Computed values

## AlPd₂Mg₂ (No. 71), +1.5% uniaxial deformation along [001], cell otherwise fixed
TASK results
density of states within about 0.2 eV of the Fermi level: 0.341 states/eV per atom

## SnMg₇ (No. 187)
BEEF-vdW results
remark: doubtful: the k-mesh, or the interpolation on it, may be too coarse
density of states within about 0.2 eV of the Fermi level: 0.458 states/eV per atom

## AgPdHf₂ (No. 123)
rev-vdW-DF2 results
remark: doubtful
density of states within about 0.2 eV of the Fermi level: 1.068 states/eV per atom
mean Fermi velocity: 3.152 10⁵ m/s

## NiPrB₂ (No. 38), constrained to the PrNiC₂ lattice
HSE06 results
density of states within about 0.2 eV of the Fermi level: 0.376 states/eV per atom
spin polarisation near the Fermi level: 16.83 %
largest spin moment on one atom: 1.993 μB

## CrB-type VB (No. 63)
LAK results
density of states within about 0.2 eV of the Fermi level: 0.292 states/eV per atom
mean Fermi velocity: 4.101 10⁵ m/s

## Ba2CuAu (P63/mmc), +0.75% uniaxial strain along [1-100]
HSE06 results
density of states within about 0.2 eV of the Fermi level: 0.501 states/eV per atom
energy relative to the unstrained cell: 0.227 meV/atom
uniaxial stress, positive in tension: 0.265 GPa

## VTaNb (P3m1), on the lattice of TiTaNb
PBEsol+SOC results
density of states within about 0.2 eV of the Fermi level: 1.653 states/eV per atom
mean Fermi velocity: 2.834 10⁵ m/s

## ZnFe₂Ti₃ (No. 123)
r²SCAN results
density of states within about 0.2 eV of the Fermi level: 0.351 states/eV per atom

## FeLu₃Sb (No. 221)
LDA results
density of states within about 0.2 eV of the Fermi level: 0.948 states/eV per atom

## Cu₂PdLa (No. 160)
WC results
density of states within about 0.2 eV of the Fermi level: 0.496 states/eV per atom
mean Fermi velocity: 4.223 10⁵ m/s

## TiWSi2C4 (P3m1)
HSE06 results
density of states within about 0.2 eV of the Fermi level: 0.276 states/eV per atom

## NbHfN₂ (No. 164)
LDA (VWN) results
density of states within about 0.2 eV of the Fermi level: 0.301 states/eV per atom

## Nb₄C₃N (No. 65)
r²SCAN results
density of states within about 0.2 eV of the Fermi level: 0.274 states/eV per atom

## FeV₂NbTi₂ (No. 12)
r²SCAN results
remark: doubtful: the average over energy may be far from the value at the Fermi level itself, and can even change the other way
density of states within about 0.2 eV of the Fermi level: 0.791 states/eV per atom

## RbCO₃ (No. 167), biaxially strained by -3.6% in the (112̄0) plane, cell otherwise fixed
LDA results
remark: doubtful: the average over energy may be far from the value at the Fermi level itself, and can even change the other way
density of states within about 0.2 eV of the Fermi level: 1.086 states/eV per atom

## Mg₂CaLa₃ (No. 123)
r²SCAN results
density of states within about 0.2 eV of the Fermi level: 0.813 states/eV per atom
Drude plasma energy (mean over directions): 2.172 eV
Drude plasma energy (in the basal plane): 2.606 eV
resistivity times mean free path, ρλ (mean over directions): 36.33 10⁻¹⁶ Ω m²
resistivity times mean free path, ρλ (in the basal plane): 25.69 10⁻¹⁶ Ω m²
resistivity times mean free path, ρλ (along c): 211.4 10⁻¹⁶ Ω m²

## PdSr₃Ba (No. 107)
PBEsol results
density of states within about 0.2 eV of the Fermi level: 0.698 states/eV per atom
shear modulus (Hill average): 10.38 GPa
Young's modulus (Hill average): 25.51 GPa
elastic constant C11: 36.63 GPa
elastic constant C12: 10.21 GPa
elastic constant C13: 7.69 GPa

## MoTiCN (P2/m)
PBEsol results
density of states within about 0.2 eV of the Fermi level: 0.458 states/eV per atom
shear modulus (Hill average): 190.2 GPa
Young's modulus (Hill average): 477.5 GPa
Poisson's ratio (Hill average): 0.255
longitudinal speed of sound in a polycrystal: 8.943 km/s
transverse speed of sound in a polycrystal: 5.128 km/s

## Pd₃Nb (No. 194)
PBEsol results
density of states within about 0.2 eV of the Fermi level: 0.574 states/eV per atom

## Ti2Ag (I4/mmm), +2% uniaxial strain along [100]
r²SCAN results
density of states within about 0.2 eV of the Fermi level: 0.507 states/eV per atom
mean Fermi velocity: 4.020 10⁵ m/s
energy relative to the unstrained cell: 2.262 meV/atom
uniaxial stress, positive in tension: 2.401 GPa

## PtMoHf₂ (No. 123)
TM results
density of states within about 0.2 eV of the Fermi level: 0.699 states/eV per atom
mean Fermi velocity: 4.085 10⁵ m/s

## CaAg3Ga2 (Cmmm)
HISS results
density of states within about 0.2 eV of the Fermi level: 0.252 states/eV per atom

## ScCu4In (F-43m), +2.4% uniaxial strain along [001], other dimensions held
HSE06 results
density of states within about 0.2 eV of the Fermi level: 0.077 states/eV per atom
energy relative to the unstrained cell: 4.357 meV/atom
uniaxial stress, positive in tension: 3.910 GPa

## MoVSi₂C₄ (No. 156), constrained to the WMoSi₂C₄ lattice
r²SCAN results
density of states within about 0.2 eV of the Fermi level: 0.387 states/eV per atom